First-principles data

We ran DFT (PBEsol) on a sheet of MnPTe3 and found that its average nearest-neighbour interatomic distance is 2.510 Å, its thickness between the outermost atoms is 3.124 Å, its unit-cell parameter a is 6.655 Å and its mean first-shell distance at the Te site is 2.584 Å. We ran DFT (PBE) on BeS2 [Cccm] (+4.5% (001) biaxial strain) and found that its calculated E_gap is 1.00 eV. We ran SevenNet-0 (machine-learned potential) on AlGa2As3 [Imm2] (uniaxial [010] strain of +0.8%) and found that its cell volume per atom is 23.8 Å³ per atom. We ran PBE0@PBE on α-cesium fluorosulfite [Pnma] (-1% (001) biaxial strain) and found that its calculated lowest direct band-gap energy E_dir is 7.080 eV. In experiments on Ni (fcc, Fm-3m), the saturation moment per atom is 0.604 μB. When hcp nickel is calculated with DFT (r2SCAN) (remark: doubtful), the net spin moment is 0.76 μB per atom. Measurements on unstrained WO3 (P21/c) find a smallest direct gap of 3.5 eV (direct optical gap, photoelectrochemical). We ran GW (G0W0 from PBE) on ReO3-type tungstic oxide (+0.75% (110) biaxial strain) and found that its calculated lowest direct band-gap energy E_dir is 2.012 eV. When AlB2N3 [P6_3/mmc] (P = 6 GPa) is calculated with PBE+D3(BJ) (remark: without LO-TO splitting), the maximum zone-center phonon frequency (no LO-TO splitting) is 1453 cm⁻¹. When willemite-II silicon nitride is calculated with revPBE (remark: doubtful: it includes the strain energy of another functional's geometry), the total energy with respect to the P63/m structure is 107.3 meV atom⁻¹. When ordered Zr0.25Ti0.75Si [Pmmm] (+2% strain along the [100] axis, no transverse cell relaxation) is calculated with DFT-LDA, the density of states N(E) averaged over approximately E_F ± 0.2 eV is 0.579 states/eV per atom. We ran PET-OMat-S (machine-learned potential) on ordered Zr0.4Hf0.6 [R-3m] and found that its cell volume per atom is 22.5 Å³ per atom. We ran GW (G0W0 from PBE) on InAlAs2 [P3m1] and found that its calculated E_gap is 1.00 eV. When InGaSe2 [P4/mmm] is calculated with DFT (r2SCAN) (remark: doubtful), the Fermi velocity averaged over the Fermi surface is 8.459 10⁵ m/s.